DFT results

[r2SCAN+rVV10] C12H10Cl2N2 in P-1: electron density-of-states effective mass = 8.6 m_e, 300 K effective density of conduction-band states NC = 6.3e+20 cm⁻³, CB1–CB2 separation = 0.18 eV, effective mass of holes = 5.7 m_e, valence-band density-of-states effective mass = 7.8 m_e, Nv at 300 K = 5.5e+20 cm⁻³
[r2SCAN+rVV10] Ag₅Br₄F in R3m: electron density-of-states effective mass = 0.29 m_e, 300 K effective density of conduction-band states NC = 3.9e+18 cm⁻³, CB1–CB2 separation = 1.34 eV, effective mass of holes = 1.9 m_e, valence-band density-of-states effective mass = 3.3 m_e, Nv at 300 K = 1.5e+20 cm⁻³
[r2SCAN+rVV10] K4NiAs2 in R-3m: electron density-of-states effective mass = 2.8 m_e, 300 K effective density of conduction-band states NC = 1.2e+20 cm⁻³, energy offset of the next same-spin conduction band = 0.16 eV, effective mass of holes = 3.2 m_e, valence-band density-of-states effective mass = 5.4 m_e, Nv at 300 K = 3.1e+20 cm⁻³
[r2SCAN+rVV10] CsLaSiSe₄ in P2₁: electron density-of-states effective mass = 2.3 m_e, 300 K effective density of conduction-band states NC = 8.8e+19 cm⁻³, CB1–CB2 separation = 0.25 eV, effective mass of holes = 0.86 m_e, valence-band density-of-states effective mass = 2.3 m_e, Nv at 300 K = 9e+19 cm⁻³
[r2SCAN+U+rVV10] Cs₂MgMnCl₆ in Fm-3m: electron density-of-states effective mass = 0.40 m_e, 300 K effective density of conduction-band states NC = 6.3e+18 cm⁻³, energy offset of the next same-spin conduction band = 0.18 eV, effective mass of holes = 2.1 m_e, valence-band density-of-states effective mass = 3.1 m_e, Nv at 300 K = 1.4e+20 cm⁻³
[r²SCAN] Sr2CdIrO6 in P21/c: electron density-of-states effective mass = 6.5 m_e, 300 K effective density of conduction-band states NC = 4.1e+20 cm⁻³, energy offset of the next same-spin conduction band = 0.01 eV, effective mass of holes = 3.1 m_e, valence-band density-of-states effective mass = 3.1 m_e, Nv at 300 K = 1.4e+20 cm⁻³
[r²SCAN] Ag₁₀Ge₃S₁₁ in P-1: electron density-of-states effective mass = 0.24 m_e, 300 K effective density of conduction-band states NC = 3e+18 cm⁻³, CB1–CB2 separation = 0.83 eV, effective mass of holes = 2.0 m_e, valence-band density-of-states effective mass = 3.5 m_e, Nv at 300 K = 1.6e+20 cm⁻³
[r2SCAN+rVV10] C₁₄H₁₅BrClN₃O₃ in P-1: electron density-of-states effective mass = 7.1 m_e, 300 K effective density of conduction-band states NC = 4.8e+20 cm⁻³, CB1–CB2 separation = 0.36 eV, effective mass of holes = 4.4 m_e, valence-band density-of-states effective mass = 5.6 m_e, Nv at 300 K = 3.3e+20 cm⁻³
[r2SCAN+rVV10] Fr₂NbBr₄Cl₂ in I4/mmm: electron density-of-states effective mass = 3.7 m_e, 300 K effective density of conduction-band states NC = 1.8e+20 cm⁻³, energy offset of the next same-spin conduction band = 0.04 eV, effective mass of holes = 14 m_e, valence-band density-of-states effective mass = 6.8 m_e, Nv at 300 K = 4.4e+20 cm⁻³
[r²SCAN] SrLaS2F in P4/nmm: electron density-of-states effective mass = 0.98 m_e, 300 K effective density of conduction-band states NC = 2.4e+19 cm⁻³, CB1–CB2 separation = 0.53 eV, effective mass of holes = 1.9 m_e, valence-band density-of-states effective mass = 9.8 m_e, Nv at 300 K = 7.7e+20 cm⁻³
[r2SCAN+rVV10] Rb₃LaPu₂S₆ in C2/m: electron density-of-states effective mass = 7.4 m_e, 300 K effective density of conduction-band states NC = 5e+20 cm⁻³, energy offset of the next same-spin conduction band = 0.02 eV, E_CBM(opposite spin) − E_CBM = 0.77 eV, effective mass of holes = 11 m_e, valence-band density-of-states effective mass = 4.7 m_e
[r2SCAN+rVV10] Fr₂AgCl₇ in I4/mmm: electron density-of-states effective mass = 2.0 m_e, 300 K effective density of conduction-band states NC = 7.3e+19 cm⁻³, CB1–CB2 separation = 1.61 eV, effective mass of holes = 2.2 m_e, valence-band density-of-states effective mass = 9.7 m_e, Nv at 300 K = 7.6e+20 cm⁻³
[r²SCAN] Cs₂TlMg₂F₇ in I4/mmm: electron density-of-states effective mass = 2.6 m_e, 300 K effective density of conduction-band states NC = 1.1e+20 cm⁻³, CB1–CB2 separation = 0.38 eV, effective mass of holes = 2.0 m_e, valence-band density-of-states effective mass = 4.7 m_e, Nv at 300 K = 2.5e+20 cm⁻³
[r²SCAN] strontium phosphate in P2₁/c: electron density-of-states effective mass = 0.56 m_e, 300 K effective density of conduction-band states NC = 1e+19 cm⁻³, CB1–CB2 separation = 1.21 eV, effective mass of holes = 13 m_e, valence-band density-of-states effective mass = 17 m_e, Nv at 300 K = 1.8e+21 cm⁻³
[r2SCAN+U] langasite-type Ba₃Fe₃TaSi₂O₁₄: electron density-of-states effective mass = 6.2 m_e, 300 K effective density of conduction-band states NC = 3.9e+20 cm⁻³, energy offset of the next same-spin conduction band = 0.01 eV, E_CBM(opposite spin) − E_CBM = 0.10 eV, effective mass of holes = 5.4 m_e, valence-band density-of-states effective mass = 2.8 m_e
[r²SCAN] Mg2ZnCrN4 in I-42m: electron density-of-states effective mass = 1.2 m_e, 300 K effective density of conduction-band states NC = 3.2e+19 cm⁻³, CB1–CB2 separation = 0.66 eV, effective mass of holes = 1.6 m_e, valence-band density-of-states effective mass = 5.8 m_e, Nv at 300 K = 3.5e+20 cm⁻³
[r2SCAN+rVV10] C₁₄H₇N₃O₆ in P2/c: electron density-of-states effective mass = 3.0 m_e, 300 K effective density of conduction-band states NC = 1.3e+20 cm⁻³, CB1–CB2 separation = 0.08 eV, effective mass of holes = 3.5 m_e, valence-band density-of-states effective mass = 5.1 m_e, Nv at 300 K = 2.9e+20 cm⁻³
[r2SCAN+rVV10] C2H8N2S2Zn2 in Pbca: electron density-of-states effective mass = 0.46 m_e, 300 K effective density of conduction-band states NC = 8e+18 cm⁻³, CB1–CB2 separation = 0.06 eV, effective mass of holes = 2.2 m_e, valence-band density-of-states effective mass = 2.9 m_e, Nv at 300 K = 1.3e+20 cm⁻³
[r2SCAN+rVV10] C10H4S4 in C2221: electron density-of-states effective mass = 12 m_e, 300 K effective density of conduction-band states NC = 1e+21 cm⁻³, CB1–CB2 separation = 0.00 eV, effective mass of holes = 4.7 m_e, valence-band density-of-states effective mass = 7.7 m_e, Nv at 300 K = 5.4e+20 cm⁻³
[r²SCAN] RbTlW₂O₈ in P-3m1: electron density-of-states effective mass = 6.2 m_e, 300 K effective density of conduction-band states NC = 3.9e+20 cm⁻³, CB1–CB2 separation = 1.75 eV, effective mass of holes = 4.5 m_e, valence-band density-of-states effective mass = 13 m_e, Nv at 300 K = 1.2e+21 cm⁻³
[r2SCAN+rVV10] C₁₈H₁₆MnN₅O₄ in P-1: electron density-of-states effective mass = 12 m_e, 300 K effective density of conduction-band states NC = 1e+21 cm⁻³, energy offset of the next same-spin conduction band = 0.00 eV, effective mass of holes = 2.6 m_e, valence-band density-of-states effective mass = 6.4 m_e, Nv at 300 K = 4.1e+20 cm⁻³
[r²SCAN] mückeite (BiCuNiS₃): electron density-of-states effective mass = 1.0 m_e, 300 K effective density of conduction-band states NC = 2.5e+19 cm⁻³, CB1–CB2 separation = 0.18 eV, effective mass of holes = 1.4 m_e, valence-band density-of-states effective mass = 2.8 m_e, Nv at 300 K = 1.2e+20 cm⁻³
[r2SCAN+U+rVV10] PbInTiI₆ in P1: electron density-of-states effective mass = 6.7 m_e, 300 K effective density of conduction-band states NC = 4.3e+20 cm⁻³, energy offset of the next same-spin conduction band = 0.02 eV, E_CBM(opposite spin) − E_CBM = 0.63 eV, effective mass of holes = 1.8 m_e, valence-band density-of-states effective mass = 3.0 m_e
[r2SCAN+rVV10] CsNbSe3 in Cmc21: electron density-of-states effective mass = 2.0 m_e, 300 K effective density of conduction-band states NC = 6.8e+19 cm⁻³, CB1–CB2 separation = 0.79 eV, effective mass of holes = 0.83 m_e, valence-band density-of-states effective mass = 0.80 m_e, Nv at 300 K = 1.8e+19 cm⁻³